Simulation summary

BaPbHfZrO₆ in Cm, No. 8 was studied in MS-B86bl, where its energy of mixing from BaPbHf2O6 and BaPbZr2O6 in the Imm2 structure equals -0.195 meV/atom.